Computed values

SCAN gives InGaAlN3(001) surface (space group P21) (9.8 Å film) an IP of 6.3 eV.

HSE06@PBE predicts that a sheet of 2H-SnS2 (space group P-3m1) (2 layers) has an IP of 7.3 eV. As measured, SnS2 (P-3m1) has an ionisation energy of 6.54 eV.

GGA-PBE predicts that Cs2NaBr3(11-20) surface (space group P-3m1) (4.7 Å film) has an IP of 5.6 eV.

r²SCAN predicts that CuPt-ordered Ga2PAs(11-20) surface (space group R3m) (7.8 Å film) has an IP of 5.4 eV.

HSE06@PBE gives cubic AlAs(110) surface (6.1 Å film) an IP of 5.8 eV. Measurements on AlAs (F-43m) find an ionisation energy of 6 eV.

GGA-PBE predicts that a (001)-oriented surface of baddeleyite (ZrO2) (5.2 Å film) has an IP of 7.1 eV.

GGA-PBEsol gives a sheet of HfSeS an IP of 5.8 eV.

GGA-PBEsol predicts that α-quartz SiO2(0001) surface (12.7 Å film) has an IP of 8.4 eV. In experiments on SiO2 (amorphous), the ionisation energy is 9.4 eV.